Simulation summary

- triclinic Ba₂PN₃(001) surface (P-1, no. 2), film thickness 18.8 Å: HSE average nearest-neighbor distance ⟨d_NN⟩ 1.986 Å, distance between the top and bottom atomic planes of the slab 17.34 Å, shortest interatomic distance 1.594 Å
- tetragonal Y₄SiAs₂Se(100) surface (I-4m2, no. 119), film thickness 11.5 Å: r²SCAN average nearest-neighbor distance ⟨d_NN⟩ 2.858 Å, distance between the top and bottom atomic planes of the slab 8.930 Å, shortest interatomic distance 2.794 Å
- monoclinic Cd₂Zn₃SSe₄(100) surface (C2, no. 5), film thickness 18.2 Å: HSE average nearest-neighbor distance ⟨d_NN⟩ 2.432 Å, distance between the top and bottom atomic planes of the slab 17.88 Å, shortest interatomic distance 2.285 Å
- La2AsSe (I41/amd), (001) surface, 6.1 Å film: r²SCAN average nearest-neighbor distance ⟨d_NN⟩ 3.011 Å, distance between the top and bottom atomic planes of the slab 3.302 Å, shortest interatomic distance 2.984 Å
- AcZnPO (P4/nmm), (100) surface, 6.1 Å film: HSE average nearest-neighbor distance ⟨d_NN⟩ 2.367 Å, distance between the top and bottom atomic planes of the slab 4.271 Å, shortest interatomic distance 2.325 Å
- tetragonal Zr₅Ru(110) surface (P4/mmm, no. 123), film thickness 6.9 Å: r²SCAN average nearest-neighbor distance ⟨d_NN⟩ 2.894 Å, distance between the top and bottom atomic planes of the slab 4.593 Å, shortest interatomic distance 2.697 Å
- YbCu₂Si₂, (100)-oriented film, t ≈ 8 Å, outermost Cu atoms replaced with Pt: GGA-PBEsol average nearest-neighbor distance ⟨d_NN⟩ 2.464 Å, geometric thickness (center to center of the outermost atoms) 6.577 Å, distance from a substituted site to the nearest host atom in the film 2.333 Å
- cubic PtZnIn(110) surface (F-43m, no. 216), film thickness 8.7 Å: r²SCAN average nearest-neighbor distance ⟨d_NN⟩ 2.604 Å, distance between the top and bottom atomic planes of the slab 6.878 Å, shortest interatomic distance 2.564 Å
- BaPt2Zn4 (P42/mnm), (100) surface, 11.8 Å film: r²SCAN average nearest-neighbor distance ⟨d_NN⟩ 2.644 Å, distance between the top and bottom atomic planes of the slab 11.58 Å, shortest interatomic distance 2.459 Å
- orthorhombic ZrIr(001) surface (Cmcm, no. 63), film thickness 6.5 Å: r²SCAN average nearest-neighbor distance ⟨d_NN⟩ 2.701 Å, distance between the top and bottom atomic planes of the slab 4.491 Å, shortest interatomic distance 2.681 Å
- trigonal RbKCd₂As₂(11-20) surface (P-3m1, no. 164), film thickness 9.0 Å: HSE average nearest-neighbor distance ⟨d_NN⟩ 2.828 Å, distance between the top and bottom atomic planes of the slab 7.484 Å, shortest interatomic distance 2.481 Å
- rhombohedral Nb₄Rh(0001) surface (R-3m, no. 166), film thickness 13.8 Å: r²SCAN average nearest-neighbor distance ⟨d_NN⟩ 2.671 Å, distance between the top and bottom atomic planes of the slab 12.59 Å, shortest interatomic distance 2.524 Å